Ba4SbO6 [No. 167]
functional: MACE-MPA-0 (machine-learned potential)
polycrystalline shear modulus in the Voigt-Reuss-Hill approximation: 30.63 GPa
Hill-averaged Young's modulus: 79.32 GPa
elastic stiffness coefficient c11: 104.7 GPa
elastic stiffness coefficient c12: 46.68 GPa
elastic stiffness coefficient c13: 33.04 GPa
elastic stiffness coefficient c33: 147.9 GPa

CdMn2GeO6 [No. 146]
functional: PET-OMat-S (machine-learned potential)
polycrystalline shear modulus in the Voigt-Reuss-Hill approximation: 56.77 GPa
Hill-averaged Young's modulus: 150.5 GPa
elastic stiffness coefficient c11: 266.1 GPa
elastic stiffness coefficient c12: 118.7 GPa
elastic stiffness coefficient c13: 89.07 GPa
elastic stiffness coefficient c33: 192.9 GPa

Fe6AlSi [No. 166]
functional: PET-OMat-S (machine-learned potential)
polycrystalline shear modulus in the Voigt-Reuss-Hill approximation: 75.09 GPa
Hill-averaged Young's modulus: 195.8 GPa
elastic stiffness coefficient c11: 312.6 GPa
elastic stiffness coefficient c12: 109.2 GPa
elastic stiffness coefficient c13: 73.37 GPa
elastic stiffness coefficient c33: 357.3 GPa

Ag3AuHg2O8 [No. 2]
functional: MACE-MPA-0 (machine-learned potential)
polycrystalline shear modulus in the Voigt-Reuss-Hill approximation: 27.77 GPa
Hill-averaged Young's modulus: 74.76 GPa
ν (Hill average): 0.346
longitudinal wave speed cL in a polycrystal: 3.602 km/s
vt (polycrystal): 1.748 km/s
θD^el: 244.4 K

CsPdO6Br [No. 149]
functional: r2SCAN
polycrystalline shear modulus in the Voigt-Reuss-Hill approximation: 25.49 GPa
Hill-averaged Young's modulus: 66.88 GPa
elastic stiffness coefficient c11: 156.1 GPa
elastic stiffness coefficient c12: 70.90 GPa
elastic stiffness coefficient c13: 19.95 GPa

SrPdPO6 [P312]
functional: r2SCAN
polycrystalline shear modulus in the Voigt-Reuss-Hill approximation: 55.66 GPa
Hill-averaged Young's modulus: 145.1 GPa
elastic stiffness coefficient c11: 261.9 GPa
elastic stiffness coefficient c12: 122.0 GPa
elastic stiffness coefficient c13: 66.14 GPa
elastic stiffness coefficient c33: 146.1 GPa

WMoPt2 [P4/mmm]
functional: SevenNet-l3i5 (machine-learned potential)
polycrystalline shear modulus in the Voigt-Reuss-Hill approximation: 85.93 GPa
Hill-averaged Young's modulus: 234.8 GPa
elastic stiffness coefficient c11: 441.5 GPa
elastic stiffness coefficient c12: 163.4 GPa
elastic stiffness coefficient c13: 240.7 GPa
elastic stiffness coefficient c33: 488.6 GPa

Ir3AlB [No. 166]
functional: MACE-MPA-0 (machine-learned potential)
polycrystalline shear modulus in the Voigt-Reuss-Hill approximation: 97.12 GPa
Hill-averaged Young's modulus: 255.1 GPa
elastic stiffness coefficient c11: 429.7 GPa
elastic stiffness coefficient c12: 193.1 GPa
elastic stiffness coefficient c13: 112.2 GPa
elastic stiffness coefficient c33: 376.3 GPa